r2SCAN gives ReCuSr2N4 in P21/m a Cu 3d PDOS per atom integrated over occupied states of 9.6, a VBM-referenced center of mass of the occupied Cu 3d partial DOS of -2.08 eV, a Re 5d PDOS per atom integrated over occupied states of 4.4, a VBM-referenced center of mass of the occupied Re 5d partial DOS of -5.19 eV, a N 2p PDOS per atom integrated over occupied states of 4.3 and a VBM-referenced center of mass of the occupied N 2p partial DOS of -3.43 eV.

r2SCAN+rVV10 predicts that MnAu2(CN)8·8H2O in P-1 has a Mn 3d PDOS per atom integrated over occupied states of 5.2, a VBM-referenced center of mass of the occupied Mn 3d partial DOS of -1.63 eV, an Au 5d PDOS per atom integrated over occupied states of 9.0, a VBM-referenced center of mass of the occupied Au 5d partial DOS of -7.00 eV, a C 2p PDOS per atom integrated over occupied states of 2.6 and a VBM-referenced center of mass of the occupied C 2p partial DOS of -5.37 eV.

r2SCAN predicts that YIrGa4 in Cmcm has an Y 4d PDOS per atom integrated over occupied states of 2.1, a normalized first moment of the occupied Y 4d projected density of states about EF of -2.76 eV, an Ir 5d PDOS per atom integrated over occupied states of 8.1, a normalized first moment of the occupied Ir 5d projected density of states about EF of -3.09 eV, a Ga 4s PDOS per atom integrated over occupied states of 1.1 and a normalized first moment of the occupied Ga 4s projected density of states about EF of -6.59 eV.

r2SCAN gives Ga4AuPt3La2 in P-4m2 a La 5d PDOS per atom integrated over occupied states of 2.0, a normalized first moment of the occupied La 5d projected density of states about EF of -2.66 eV, a La 4f PDOS per atom integrated over occupied states of 0.2, a normalized first moment of the occupied La 4f projected density of states about EF of -1.94 eV, a Pt 5d PDOS per atom integrated over occupied states of 9.0 and a normalized first moment of the occupied Pt 5d projected density of states about EF of -3.46 eV.

r2SCAN gives Na2HTeSO5F3 in P21/c a S 3p PDOS per atom integrated over occupied states of 1.2, a VBM-referenced center of mass of the occupied S 3p partial DOS of -5.79 eV, an O 2p PDOS per atom integrated over occupied states of 4.9, a VBM-referenced center of mass of the occupied O 2p partial DOS of -2.81 eV, a F 2p PDOS per atom integrated over occupied states of 5.6 and a VBM-referenced center of mass of the occupied F 2p partial DOS of -3.71 eV.

r2SCAN predicts that CaIr4In2Ge4 in I-42m has an Ir 5d PDOS per atom integrated over occupied states of 8.1, a VBM-referenced center of mass of the occupied Ir 5d partial DOS of -3.19 eV, an In 5s PDOS per atom integrated over occupied states of 1.2, a VBM-referenced center of mass of the occupied In 5s partial DOS of -5.63 eV, an In 5p PDOS per atom integrated over occupied states of 1.9 and a VBM-referenced center of mass of the occupied In 5p partial DOS of -3.90 eV.

r2SCAN gives Co6Ti7 in R-3m a Ti 3d PDOS per atom integrated over occupied states of 3.0, a normalized first moment of the occupied Ti 3d projected density of states about EF of -1.81 eV, a Co 3d PDOS per atom integrated over occupied states of 7.9 and a normalized first moment of the occupied Co 3d projected density of states about EF of -2.10 eV.

r2SCAN predicts that ZrCrAgS4 in P2/m has an Ag 4d PDOS per atom integrated over occupied states of 9.8, a VBM-referenced center of mass of the occupied Ag 4d partial DOS of -3.41 eV, a Cr 3d PDOS per atom integrated over occupied states of 4.7, a VBM-referenced center of mass of the occupied Cr 3d partial DOS of -2.35 eV, a Zr 4d PDOS per atom integrated over occupied states of 2.6 and a S 3p PDOS per atom integrated over occupied states of 4.7.

r2SCAN predicts that GaPd6Sr2As in R-3m has a Pd 4d PDOS per atom integrated over occupied states of 9.4, a normalized first moment of the occupied Pd 4d projected density of states about EF of -2.56 eV, a Ga 4s PDOS per atom integrated over occupied states of 1.2, a normalized first moment of the occupied Ga 4s projected density of states about EF of -6.84 eV, a Ga 4p PDOS per atom integrated over occupied states of 2.3 and a normalized first moment of the occupied Ga 4p projected density of states about EF of -2.56 eV.

r2SCAN predicts that TiCo4In in F-43m has an In 5p PDOS per atom integrated over occupied states of 2.8 and a normalized first moment of the occupied In 5p projected density of states about EF of -3.74 eV.

r2SCAN+rVV10 gives AgCuBa2 in R3m a Ba 5p PDOS per atom integrated over occupied states of 6.0, a normalized first moment of the occupied Ba 5p projected density of states about EF of -14.44 eV, a Cu 3d PDOS per atom integrated over occupied states of 9.9, a normalized first moment of the occupied Cu 3d projected density of states about EF of -2.78 eV, an Ag 4d PDOS per atom integrated over occupied states of 9.9 and a normalized first moment of the occupied Ag 4d projected density of states about EF of -5.29 eV.

r2SCAN predicts that CoSmGe2 in Cmcm has a Sm 5d PDOS per atom integrated over occupied states of 2.2, a normalized first moment of the occupied Sm 5d projected density of states about EF of -2.70 eV, a Co 3d PDOS per atom integrated over occupied states of 8.0, a normalized first moment of the occupied Co 3d projected density of states about EF of -1.53 eV, a Ge 4s PDOS per atom integrated over occupied states of 1.4 and a normalized first moment of the occupied Ge 4s projected density of states about EF of -9.01 eV.

r2SCAN gives Pt3Sb in Cmmm a Pt 5d PDOS per atom integrated over occupied states of 9.0, a normalized first moment of the occupied Pt 5d projected density of states about EF of -3.55 eV, a Sb 5s PDOS per atom integrated over occupied states of 1.7, a normalized first moment of the occupied Sb 5s projected density of states about EF of -10.33 eV, a Sb 5p PDOS per atom integrated over occupied states of 3.0 and a normalized first moment of the occupied Sb 5p projected density of states about EF of -5.80 eV.

r2SCAN predicts that SnSc3 in Pm-3m has a Sc 3d PDOS per atom integrated over occupied states of 1.9, a normalized first moment of the occupied Sc 3d projected density of states about EF of -1.29 eV, a Sn 5s PDOS per atom integrated over occupied states of 1.4, a normalized first moment of the occupied Sn 5s projected density of states about EF of -7.94 eV, a Sn 5p PDOS per atom integrated over occupied states of 3.5 and a normalized first moment of the occupied Sn 5p projected density of states about EF of -2.64 eV.

r2SCAN predicts that CsK2HoP2O8 in P-3m1 has a Cs 5p PDOS per atom integrated over occupied states of 5.9, a VBM-referenced center of mass of the occupied Cs 5p partial DOS of -6.29 eV, a K 3p PDOS per atom integrated over occupied states of 6.0, a VBM-referenced center of mass of the occupied K 3p partial DOS of -11.82 eV, a Ho 5d PDOS per atom integrated over occupied states of 1.3 and a VBM-referenced center of mass of the occupied Ho 5d partial DOS of -3.74 eV.

r2SCAN gives Mg14SiBi in P-6m2 a Si 3p PDOS per atom integrated over occupied states of 4.0, a normalized first moment of the occupied Si 3p projected density of states about EF of -2.71 eV, a Bi 6s PDOS per atom integrated over occupied states of 1.9, a normalized first moment of the occupied Bi 6s projected density of states about EF of -11.52 eV, a Bi 6p PDOS per atom integrated over occupied states of 4.6 and a normalized first moment of the occupied Bi 6p projected density of states about EF of -3.44 eV.

r2SCAN predicts that Cu2NbZrGe4 in P4mm has a Zr 4d PDOS per atom integrated over occupied states of 3.3, a normalized first moment of the occupied Zr 4d projected density of states about EF of -2.46 eV, a Nb 4d PDOS per atom integrated over occupied states of 4.5, a normalized first moment of the occupied Nb 4d projected density of states about EF of -2.68 eV, a Cu 3d PDOS per atom integrated over occupied states of 9.7 and a normalized first moment of the occupied Cu 3d projected density of states about EF of -3.57 eV.

r2SCAN predicts that Ga8AuPd2 in C2/m has a Pd 4d PDOS per atom integrated over occupied states of 9.2, a normalized first moment of the occupied Pd 4d projected density of states about EF of -4.09 eV, an Au 5d PDOS per atom integrated over occupied states of 9.5, a normalized first moment of the occupied Au 5d projected density of states about EF of -5.37 eV, a Ga 4s PDOS per atom integrated over occupied states of 1.1 and a normalized first moment of the occupied Ga 4s projected density of states about EF of -6.36 eV.

r2SCAN gives Al3GaN4 in Pmn21 a Ga 4s PDOS per atom integrated over occupied states of 0.7, a VBM-referenced center of mass of the occupied Ga 4s partial DOS of -6.82 eV, a Ga 4p PDOS per atom integrated over occupied states of 1.0, a VBM-referenced center of mass of the occupied Ga 4p partial DOS of -2.87 eV, an Al 3p PDOS per atom integrated over occupied states of 0.8 and a VBM-referenced center of mass of the occupied Al 3p partial DOS of -3.00 eV.

r2SCAN predicts that AgBiS2 in C2/c has an Ag 4d PDOS per atom integrated over occupied states of 9.8, a VBM-referenced center of mass of the occupied Ag 4d partial DOS of -3.15 eV, a Bi 6s PDOS per atom integrated over occupied states of 1.9, a VBM-referenced center of mass of the occupied Bi 6s partial DOS of -10.46 eV, a Bi 6p PDOS per atom integrated over occupied states of 2.3 and a S 3p PDOS per atom integrated over occupied states of 4.7.

r2SCAN gives Pb3Cd3Y2 in Pmmm a Pb 6p PDOS per atom integrated over occupied states of 3.0 and a normalized first moment of the occupied Pb 6p projected density of states about EF of -2.66 eV.

r2SCAN gives AuCa6Sr2 in Fm-3m an Au 5d PDOS per atom integrated over occupied states of 9.8 and a normalized first moment of the occupied Au 5d projected density of states about EF of -5.10 eV.

r2SCAN predicts that Ta3RuPt2 in Pmma has a Ta 5d PDOS per atom integrated over occupied states of 4.0, a normalized first moment of the occupied Ta 5d projected density of states about EF of -2.68 eV, a Ru 4d PDOS per atom integrated over occupied states of 7.3, a normalized first moment of the occupied Ru 4d projected density of states about EF of -2.57 eV, a Pt 5d PDOS per atom integrated over occupied states of 8.8 and a normalized first moment of the occupied Pt 5d projected density of states about EF of -4.41 eV.

r2SCAN gives Ga3V4Hf2N3 in C2/c a Hf 5d PDOS per atom integrated over occupied states of 2.7, a normalized first moment of the occupied Hf 5d projected density of states about EF of -3.43 eV, a V 3d PDOS per atom integrated over occupied states of 3.8, a normalized first moment of the occupied V 3d projected density of states about EF of -2.30 eV, a Ga 4s PDOS per atom integrated over occupied states of 1.0 and a normalized first moment of the occupied Ga 4s projected density of states about EF of -7.24 eV.